Crystal  Space group  Case  Theory  Remark  Result
InGaZnO$_4$ (amorphous)  -  O atom (bonded to 3 In and 1 Zn; to 2 In and 1 Zn without the defect; 3.86 Å from the defect) at an O vacancy (charge 0; the missing O was bonded to 2 Ga and 1 Zn; nearest metals In at 2.1 Å, Zn at 2.1 Å, Ga at 2.2 Å, Ga at 2.9 Å and In at 3.2 Å)  LAK on r2SCAN geometries  such values missed their lab check; a learned potential made the glass  oxygen-17 quadrupolar coupling C_Q -2.38 MHz
monoclinic HfO2  P21/c  interstitial Ir, net spin 1 μB at charge 0 and 0 μB at charge -1, in a metastable form at charge 0  HISS  one charge is never the lowest (negative U)  mass-weighted atomic displacement between the relaxed 0 and -1 charge states 2.90 amu^½ Å; max. atomic displacement, 0/-1 0.16 Å
Ge dangling bond (backed by two Si and one Ge) with added H near the interface of SiO2 on relaxed Si0.5Ge0.5(001)  -  0.5 Å into the Si0.5Ge0.5 from interface 2  r²SCAN  one site in one model; this method missed its lab check  Ge–H bond length in charge state 0 1.527 Å; harmonic Ge–H stretching wavenumber in charge state 0 2126 cm^-1; anharmonic Ge-H stretch wavenumber, charge state 0 2063 cm^-1; harmonic ν(Ge-D) at q = 0 1514 cm^-1; anharmonic Ge-D stretch wavenumber at charge state 0 1482 cm^-1
Ru$_2$Si  Pnma, no. 62  free-standing 0.4 nm thick (010) film, 2 atomic layers  RPBE on rescaled r2SCAN geometries  this method missed its lab check on elements' work functions  workfunction ϕ 4.55 eV
(101)-oriented α-cristobalite SiO$_2$ with a single-silanol surface concentration of 4.9 × 10¹⁴ cm⁻²  -  C atom (in C2H7OSi; bonded to 3 H and Si; one of 2 alike) of the adsorbed product of the step O-SiMe2(NMe2)* + H2O → O-SiMe2(OH)* + HNMe2 (earlier: SiMe2(NMe2)2 binds at O-H and loses NMe2 as HNMe2), coverage 0.61 per nm²  r2SCAN on r2SCAN+rVV10 geometries  the product may have lower forms  Bader charge on C in the ground state -0.77 e; Bader charge of C with the core hole (hole charge included) -1.40 e; gain in QTAIM electron population of the adsorbate due to the core hole (exaggerates the charge transfer) 0.08
silver monoxide  P4$_2$/mmc, no. 131  r2SCAN structure  HSE06 + Boltzmann transport with a constant mean free path  not checked against measurements  transverse orbital magnetoresistance Δρ/ρ at Bλ = 100 T nm (averaged over three axes) 0.61 %; transverse orbital magnetoresistance Δρ/ρ at Bλ = 1000 T nm (averaged over three axes) 20 %; three-axis-averaged longitudinal orbital magnetoresistance at Bλ = 100 T·nm 0.20 %; three-axis-averaged longitudinal orbital magnetoresistance at Bλ = 1000 T·nm 6.8 %
corundum (aluminium oxide)  -  substitutional yttrium on the aluminum site (Y$_{\mathrm{Al}}$), in its lowest form at each charge  HSE  the supercell may bias an open shell's anisotropy; not checked against measurements  CTL (+1/0) referenced to the valence band edge, cell volume changed hydrostatically by -1.5% 0.386 eV; CTL (+1/0) referenced to the valence band edge, cell volume changed hydrostatically by +1.5% 0.441 eV; ε(+1/0) − E$_{VBM}$ at -2% biaxial (001) strain 0.395 eV; ε(+1/0) − E$_{VBM}$ at +2% biaxial (001) strain 0.307 eV; ε(+1/0) − E$_{VBM}$ for the lowest-energy orientation under [100] uniaxial stress at -1% strain 0.429 eV; ε(+1/0) − E$_{VBM}$ for the lowest-energy orientation under [100] uniaxial stress at +1% strain 0.405 eV
an isolated pair of neutral He and Se atoms  -  lowest electronic state found, head-on collision, by centre-of-mass energy  scalar-relativistic r2SCAN  not checked against measurements  turning-point distance for a collision energy of 1000 eV 0.2337 Å; turning-point distance for a collision energy of 3000 eV 0.1336 Å